Calculated properties

Formula; System; Method; Minimum adsorbate–surface C–Ru distance [angstrom]; d(C–O) in the adsorbate [angstrom]; d(O–H) in the adsorbate [angstrom]
COH* on O-precovered Ru(0001), 9.8 O nm⁻²; simulation cell of 1.02 nm² in the surface plane; rev-vdW-DF2; 2.01; 1.31; 0.98